According to isotropic Eliashberg theory in r²SCAN, BaAg₄Ge₂ (R3̄m) (spin-orbit: if heavy) has a superconducting temperature by isotropic Eliashberg theory of 1.7 K.

According to DFT (r2SCAN), ScAgAl₂ (P4/mmm) has a formation energy of -0.35 eV per atom.

According to r²SCAN+DMFT at 600 K with a fixed double counting, CoNi2B (Pnma) has a resistivity's change with a tenth of the assumed scattering rate of 37 % and a paramagnet's electronic thermal conductivity at 600 K by DMFT of 20.9 W/(m K).

According to r²SCAN+U, inverse spinel MgGa₂O₄ (Imma) has a formation energy of -2.47 eV per atom.

At the Boltzmann equation in r²SCAN+U level, Ca₃Cu₂O₅ (Immm) (remark: without scattering by spins) shows a ratio of the best direction's lattice thermal conductivity to the worst's at 300 K by the Boltzmann equation in r2SCAN+U of 1.44, a lattice thermal conductivity in its worst direction at 300 K by the Boltzmann equation in r2SCAN+U of 6.01 W/(m K) and a mean lattice thermal conductivity in r2SCAN+U at 300 K of 7.38 W/(m K).

According to DFT (r2SCAN), YZnSn (P63/mmc) has a formation energy of -0.69 eV per atom.

At the hybrid DFT (HSE06) level, BiSb₃O₉ (P2₁/m) shows a calculated least direct gap of 3.84 eV.

At the DFT (r2SCAN) level, Ba₂Al₃Ge(010) surface (Pmm2) shows a work function of 2.42 eV.

At the Boltzmann equation in r²SCAN level, Zn₂SnSiAs₄ (I4̄) shows a share of the lattice thermal conductivity that is tunnelling between modes at 300 K by the Boltzmann equation in r2SCAN of 0.60 %, a ratio of the best direction's lattice thermal conductivity to the worst's at 300 K by the Boltzmann equation in r2SCAN of 1.03, a lattice thermal conductivity in its worst direction at 300 K by the Boltzmann equation in r2SCAN of 14.60 W/(m K), a mean width of the phonons, as a share of their frequency, at 300 K by the Boltzmann equation in r2SCAN of 0.63 % and a mean lattice thermal conductivity in r2SCAN at 300 K of 14.9 W/(m K).

At the r²SCAN, from the optical spectrum level, La₄CO₃ (Cmmm) shows a plasma energy of the free electrons of 4.70 eV.

At the r²SCAN+rVV10 level, CuPt-ordered InGaP₂(011̄5) surface (remark: may be polar) shows a surface energy of 1.14 J/m².

According to r²SCAN+rVV10, Sr₂CaRh (Cmcm) has a bulk modulus of 23 GPa.